DFT results

* trigonal Zr2TiSn2Se10 (zirconium titanium tin selenide) (P3m1, #156), aluminum at the tin position (Al_Sn) (site 1 of 2), on 1 of 6 sublattice sites: HSE06+D3(BJ) (remark: doubtful: it includes the strain energy of another functional's geometry) energy of substitution -0.45 eV
* trigonal actinium sesquioxide (Ac2O3) (P-3m1, #164), sulfur at the oxygen position (S_O) (6-fold site), on 1 of 27 sublattice sites: r2SCAN meta-GGA energy of substitution 2.05 eV
* trigonal Ba3SrNb2O9 (barium strontium niobium oxide) (P-3m1, #164), hafnium at the niobium position (Hf_Nb), on 1 of 4 sublattice sites: GGA-PBEsol energy of substitution 0.91 eV
* chalcopyrite copper aluminum selenide, boron at the aluminum position (B_Al), on 1 of 8 sublattice sites: GGA-PBEsol energy of substitution 2.22 eV